- Zn12As7Te2 (space group C2/m), (112) surface: r2SCAN γ_surf 0.41 J m⁻²
- triclinic CeGe₇O₁₆ (space group P1, No. 1): r2SCAN B_0 18 GPa
- orthorhombic MgBe₂SeS₂ (space group Imm2, No. 44): HSE06 calculated E_g^dir 3.09 eV
- LaMoO5 (space group P21/c), N on O's site: the study of a defect (r2SCAN, along one configuration coordinate) defect Huang-Rhys factor S 26.5, room-temperature linewidth of the acceptor emission band 0.79 eV